Formula & Case & Functional & Remark & Result \\
\hline
bare W(100) surface & one impact of a neutral 15 eV He atom, normal incidence, impact parameters 1.87 Å to top-layer W and 0.60 Å to W at depth 1.5 Å, slab at 0 K, depth measured from the topmost host atom, positive inward & r2SCAN molecular dynamics & one trajectory, not a mean & net potential-energy increase ΔE$_{p}$ after 89.5 fs 0.69 eV \\
bare Pt(111) surface & one impact of a neutral 6.8 eV Xe atom, angle to normal: 30°, impact parameters: 0.68 Å and 1.95 Å (two top-layer Pt atoms), slab temperature: 0 K, depth origin: topmost host atom, positive downward & r2SCAN molecular dynamics & one trajectory, not a mean & net potential-energy increase ΔE$_{p}$ after 132.2 fs 2.52 eV; net potential-energy increase ΔE$_{p}$ after 168.2 fs 2.24 eV; net potential-energy increase ΔE$_{p}$ after 204.2 fs 2.80 eV; net potential-energy increase ΔE$_{p}$ after 240.2 fs 2.80 eV; net potential-energy increase ΔE$_{p}$ after 276.2 fs 2.41 eV; net potential-energy increase ΔE$_{p}$ after 312.2 fs 1.87 eV \\
H/Si(100)-(2×1) (two H per dimer, one on each atom) & one impact of a neutral 25 eV Ar atom, incident along the normal, on a line that passes 0.35 Å from H 1.4 Å above the top and 0.28 Å from Si at the top, slab at 0 K, depths below the host's highest atom, negative above it & r2SCAN molecular dynamics & one trajectory, not a mean & net potential-energy increase ΔE$_{p}$ after 1.2 fs 0.00 eV; net potential-energy increase ΔE$_{p}$ after 7.1 fs 0.15 eV; net potential-energy increase ΔE$_{p}$ after 13.1 fs 1.11 eV; net potential-energy increase ΔE$_{p}$ after 19.6 fs 3.00 eV; net potential-energy increase ΔE$_{p}$ after 26 fs 5.33 eV; net potential-energy increase ΔE$_{p}$ after 33.2 fs 10.71 eV \\